First-principles data

| Formula | Symmetry | System | Theory | Result | experiment |
|---|---|---|---|---|---|
| trigonal Ti3Ta3Al2C4 | P3m1 | Hf(Ti) (site 2 of 3), 11.1% Hf | DFT (PBE) | lattice constant a 3.107 Å; c 18.85 Å; average distance from the dopant site to its 6 nearest neighbors 2.257 Å; lattice volume change on a per-atom basis 1.144 % | - |
| monoclinic W2Mo2STe7 | Pm | neutral V(Te) (site 6 of 7), 24-atom cell | rev-vdW-DF2 | calculated energy separation between the highest filled and lowest empty states 0.000 eV | - |
| HfGeO4 | Cmmm | (100) surface, 13.1 Å film | DFT (PBE) | calculated VBM–CBM gap 1.02 eV | - |
| MgCo2S4 | Fd-3m | I substituting for S, 1 in 16 | DFT (PBEsol) | calculated energy separation between the highest filled and lowest empty states 0.000 eV; calculated widest DOS gap near the Fermi level EF 0.226 eV | - |
| orthorhombic TaVO5 | Pnma | neutral Vac(V), 28-atom cell | r2SCAN meta-GGA | cell spin magnetic moment 3.002 Bohr magnetons | - |
| cubic Co(110) surface | Fm-3m | 3.7 Å film | DFT (PBE) | work function Φ 4.34 eV | Co (fcc, Fm-3m): work function 5 eV |
| trigonal In3GaSe3S | P3m1 | Sb(S), under -3% of biaxial strain in the (0001) plane (on the ordered crystal's own axes), 1 in 4 | optB86b-vdW | calculated widest DOS gap near the Fermi level EF 0.646 eV; calculated energy separation between the highest filled and lowest empty states 0.000 eV | - |
| monoclinic MgCdZnO3(010) surface | Cm | 8.3 Å film | DFT (PBE) | ionization energy 5.59 eV | - |